First-principles data

NiFe2Se4 in No. 8 was studied in r2SCAN, where its Ni atomic magnetic moment μ(Ni) equals 1.13 μB.
Within r2SCAN, Ta2Pt9Ag in P4/mmm is found to have a principal component of the electric field gradient at the tantalum site of -1.36 ×10²¹ V/m², a η of the EFG at Ta of 0.00, an unsigned quadrupole coupling constant (QCC) of Ta of 104 MHz, a highest Ta NQR frequency of 22.3 MHz, a principal component of the electric field gradient at the silver site of 3.53 ×10²¹ V/m² and a η of the EFG at Ag of 0.00.